Simulation summary

compound, symmetry, theory, result
Rb2CdI2Cl2, Ama2, r2SCAN+rVV10 shifted to the HSE06 gap, long-wavelength refractive index 1.77; clamped-ion dielectric permittivity ε(∞) 3.14; n at 589 nm 1.81; Δn (long-wavelength limit) 0.071; birefringence at 589 nm 0.085; Vd 27
C10H8CoN2O6V2, P-1, r2SCAN+rVV10 shifted to the HSE06 gap, long-wavelength refractive index 1.91; clamped-ion dielectric permittivity ε(∞) 3.65; n at 589 nm 1.98; Δn (long-wavelength limit) 0.207; birefringence at 589 nm 0.224; Vd 16
CdScIO6, P-31c, r2SCAN shifted to the HSE06 gap, long-wavelength refractive index 1.93; clamped-ion dielectric permittivity ε(∞) 3.73; n at 589 nm 1.97; Δn (long-wavelength limit) 0.087; birefringence at 589 nm 0.091; Vd 34
Mg14CoAlO16, P4/mmm, r2SCAN+U shifted to the HSE06 gap, "long-wavelength refractive index 1.75; clamped-ion dielectric permittivity ε(∞) 3.07; n at 589 nm 1.77; Δn (long-wavelength limit) 0.005; birefringence at 589 nm 0.006; E_onset (direct absorption, α = 1/μm) 5.05 eV"